Within r2SCAN, Cl(i) migration in Nb (Im-3m, No. 229) (at the top of the highest barrier on the 3D diffusion pathway, 8 Nb neighboring Cl) is found to have a Bader charge on Cl of -1.10 e and a Cl Bader volume of 15.4 Å³. Within binary-encounter-Bethe (BEB) theory on G0W0 levels//ωB97X-D3(BJ), gaseous Pt(OAc)2 (name: bis(acetato)platinum) (remark: not checked against measurements) is found to have a total EI cross section (10 eV) of 0.259 Å², a total EI cross section (12 eV) of 1.12 Å², a total EI cross section (15 eV) of 3.14 Å², a total EI cross section (20 eV) of 7.61 Å², a total EI cross section (30 eV) of 14.5 Å² and a total EI cross section (50 eV) of 20.7 Å². Within RPBE, scandium solute at the Σ9 (221)[1-10] coincidence-site-lattice symmetric tilt boundary in bcc molybdenum (one impurity atom per 0.89 nm²) (remark: the same calculation in r2SCAN missed its lab check) is found to have a solute segregation energy to the lowest-energy site from a substitutional site in bulk Mo (negative if bound) of -1.25 eV. Within r2SCAN ΔSCF on HSE06 geometries, an Al atom (bonded to 5 O at 1.85 to 1.93 Å; 2.3 Å from the defect's centre; 0.7 Å into the amorphous Al2O3 from the interface) at an O vacancy (charge 0; 0.4 Å into the amorphous Al2O3 from the interface) in a stack of Al2O3 on In3GaZn2O8 (both amorphous) (remark: atoms' shifts narrowly missed their lab check; one small model of the interface; the frozen core made Al's shifts 12% off in test molecules) is found to have an Al 2p binding energy shift with respect to the same atom without the defect of 0.07 eV. Within PBE0-D3(BJ) on r2SCAN+rVV10 geometries, the reaction Si-N + CH3OH → Si-OCH3 + H-N of one molecule with one Si-N bond in a-Si2N2O (a single 1.69 Å bond taken as typical, Si under attack has 1 Si–O and 3 Si–N bonds, leaving N bridges 3 Si with angles of 90° and 156° to the attacked bond) (remark: barely checked against measurements; a learned potential made the glass; other bonds change too; probably about 0.2 eV too low, to judge by coupled cluster on molecules; includes the molecule's move from another atom, where it may react more easily; the attacked bond doesn't fully break) is found to have an energy barrier relative to the most stable pre-reaction complex at the bond of 1.78 eV. the aqueous cleavage of the W-O bond of WO2(OH)-OWO2OH (a cluster model of WO3) by F⁻ (6 further explicit waters, etchant at 1 mol/L, a path on which the metal first binds the new group) was studied in ωB97M-V/SMD//B3LYP-D4 (remark: this method missed its lab check; includes the metal's uptake of water; the metal may hold too few waters; forms with a further bridge, which can be much lower, were left out), where its relative electronic energy of the pre-reactive complex (separated reactants set to zero) equals -164.4 kJ/mol, its TS1 electronic energy relative to the free reactants (W-F bond forms) equals -135.4 kJ/mol, its electronic energy of the uncleaved intermediate with a new non-water group attached to the metal, relative to the sum of the isolated reactant energies equals -192.7 kJ/mol, its electronic energy of the second transition state (W–O bond breaking) with respect to the isolated reactants equals -135.7 kJ/mol and its electronic energy of the product complex relative to the isolated reactants equals -147.2 kJ/mol. Ga dissolved interstitially in a-SiCN:H with 21% H (lowest-energy site per supercell, averaged over supercells) was studied in DD-PBE0 on r2SCAN geometries (remark: not checked against measurements; the glass is a bond-switching model; the guest binds to a flaw of the glass in some cells), where its trap level Et − Ev (3+/+) equals 0.69 eV and its trap level Et − Ev (+/0) equals 3.27 eV. the elementary step CH3OH* → CH3* + OH* over Rh(111) at a (Cp) precoverage of 1.9 per nm² (slab area 1.57 × 10⁻¹⁴ cm² per cell) was studied in rev-vdW-DF2 (remark: not checked against measurements), where its reaction energy relative to isolated adsorbed species, without coadsorbate interactions equals -0.19 eV.